When In4N3P (#6) is calculated with r2SCAN, the average distance from the In site to its first coordination shell is 2.207 Å.